Calculated properties

Compound	Case	Method	Remark	Rice-Wang change in work of separation per solute atom, solute at its most stable site on either fracture surface (negative if embrittling) [eV]
WSi2 (C11b), (112)[1-10] symmetric tilt GB, Co on W site	areal solute density 1/0.82 nm⁻²	PBEsol	not checked against measurements	-1.35